DFT results

chalcopyrite copper aluminum sulfide
functional: DFT-PBE
remark: doubtful: it includes the strain energy of another functional's geometry
formation energy: -0.8 eV per atom